Computed values

r2SCAN+U run on Rb5Ce2Br12 [No. 12] finished: band centre from the Fermi level (filled shells, Br 4p) = -1.62 eV
r²SCAN run on Ti4GeN2 [No. 63] finished: bulk modulus = 201 GPa
r²SCAN run on SrSiN2 [No. 64] finished: hydrostatic bulk modulus = 114 GPa
r²SCAN run on Y2Pd4Zn5 [No. 69] finished: plasma frequency = 3.73 eV, rms Fermi velocity = 4.51 ×10⁵ m/s, resistivity times mean free path = 18.1 ×10⁻¹⁶ Ω m², lowest plasma frequency = 3.05 eV, highest plasma frequency = 4.49 eV, resistivity times mean free path along best axis = 13.5 ×10⁻¹⁶ Ω m²
r2SCAN+rVV10 run on BaPt2Sb2 [No. 12] finished: quadrupole coupling size (Sb) = 295 MHz, highest NQR line (Sb) = 86.1 MHz
r²SCAN run on zinc cadmium selenocyanate [No. 82] finished: field gradient Vzz (C) = -3.43 ×10²¹ V/m², field gradient's asymmetry (C) = 0.03, field gradient Vzz (N) = -3.07 ×10²¹ V/m², field gradient's asymmetry (N) = 0.46, quadrupole coupling size (N) = 1.52 MHz, highest NQR line (N) = 1.31 MHz
r²SCAN run on MgNb2Ir3 [No. 123] finished: plasma frequency = 6.04 eV, rms Fermi velocity = 5.25 ×10⁵ m/s, resistivity times mean free path = 8.26 ×10⁻¹⁶ Ω m², lowest plasma frequency = 5.18 eV, highest plasma frequency = 6.43 eV, resistivity times mean free path along best axis = 7.17 ×10⁻¹⁶ Ω m²
r²SCAN run on Mn2CoZn [P4mm] finished: bulk modulus = 109 GPa
r²SCAN run on ScMgZn6 [No. 38] finished: plasma frequency = 5.36 eV, rms Fermi velocity = 6.77 ×10⁵ m/s, resistivity times mean free path = 12.7 ×10⁻¹⁶ Ω m², lowest plasma frequency = 4.96 eV, highest plasma frequency = 5.78 eV, resistivity times mean free path along best axis = 11.2 ×10⁻¹⁶ Ω m²
r2SCAN+rVV10 run on C28H18Eu2N4O16S2 [No. 2] finished: log moment slope with log volume = 0.17, hydrostatic bulk modulus = 22.8 GPa
r²SCAN run on ScAu6Si2 [No. 123] finished: elastic constant (C11) = 154 GPa, elastic constant (C12) = 114 GPa, elastic constant (C13) = 133 GPa, elastic constant (C33) = 178 GPa, elastic constant (C44) = 27.5 GPa, elastic constant (C66) = 15.4 GPa
r2SCAN+rVV10 run on MnSb2Se4 [C2/m] finished: energy above hull = 0.0 meV/atom, cohesive energy = 3.31 eV/atom, density = 5.58 g/cm³, formation energy with spin-orbit coupling = -0.467 eV/atom